{"formula": "WMoIrCo₄Cu", "sg": "Pm, No. 6", "xc": "MS2", "remark": "doubtful: it includes the strain energy of another functional's geometry", "mixing enthalpy with respect to Amm2 WMoIrCo₅ and Amm2 WMoIrCu₅ [meV atom⁻¹]": 69.47}